Simulation summary

compound & symmetry & case & functional & Zr–neighbour distance averaged over the 3 closest atoms [Å] & Hf–neighbour distance averaged over the 3 closest atoms [Å] \\
\hline
HfZrTi2N2 & Pm & 1 + 1 superlattice & DFT-PBE & 2.256 & 2.238 \\